{"compound": "amorphous Al2O3 with 7.2 OH per 100 Å² of surface", "system": "reaction O-H* + AlMe2(OiPr) → O-AlMe2* + iPrOH (AlMe2(OiPr) = isopropoxodimethylaluminium) at a full inhibitor layer of acetic acid (bound by AcOH + OH* → C2H3O2* + H2O; 5.4 per nm²), less one molecule per cell,, A = 1.11 nm² per cell", "method": "HSE06-D3(BJ)//r2SCAN+rVV10", "remark": "not checked against measurements; one patch of a glass that a learned potential made; the reference layer relaxed to a lower form; the slab has a lower form", "transition-state energy relative to the separated reactants [eV]": 0.08, "activation energy Ea referenced to the adsorbed state [eV]": 1.69, "change in transition-state energy due to the inhibitor (inhibited − uninhibited, most favorable site on each) [eV]": 2.49, "ΔE, separated reactants → adsorbed products [eV]": -0.75, "reaction energy between isolated reactants and isolated products [eV]": -0.72}
{"compound": "amorphous SiO2 containing one OH for every six silicon atoms (simulated as Si36O75H6)", "system": "reaction Si-O + H2 → Si-H + H-O of one molecule with one Si-O bond, at a typical Si–O–Si linkage of 157°, breaking bond 1.61 Å, target Si bonded to 4 O, leaving O to 2 Si", "method": "r2SCAN+rVV10", "remark": "barely checked against measurements; the glass is a bond-switching model; probably about 0.2 eV too low, to judge by coupled cluster on molecules", "transition state energy ETS (referenced to the free gas and pristine glass) [eV]": 2.65, "reaction barrier measured from the molecule's most stable state beside the bond [eV]": 2.24}
{"compound": "bare Ru(0001)", "system": "reaction [C2H5O]* + MoCl5 → Cl* + [C2H5O]MoCl4 at a full inhibitor layer of ethanol (bound by EtOH → C2H5O* + ½ H2; 5.7 per nm²), 1.57 nm² cell", "method": "rev-vdW-DF2//r2SCAN+rVV10", "remark": "not checked against measurements; a lower path may exist; from a constrained structure, not a true saddle; the products lie above the transition state; the top may be a constrained point on the way into the layer", "transition-state energy relative to the separated reactants [eV]": -0.49}
{"compound": "clean TiSi2(001) with the C54 structure", "system": "reaction Hf(NMe2)4 → Hf(NMe2)3* + NMe2* (Hf(NMe2)4 = tetrakis(dimethylamido)hafnium) at a full inhibitor layer of butanal (bound by butanal → C4H7O* + H*; 3.8 per nm²), less one molecule per cell,, A = 1.57 nm² per cell", "method": "rev-vdW-DF2//r2SCAN+rVV10", "remark": "not checked against measurements; from a constrained structure, not a true saddle; the inhibitors move aside, over an unknown barrier; the slab has a lower form", "transition-state energy relative to the separated reactants [eV]": 1.03, "activation energy Ea referenced to the adsorbed state [eV]": 1.93, "change in transition-state energy due to the inhibitor (inhibited − uninhibited, most favorable site on each) [eV]": 3.64}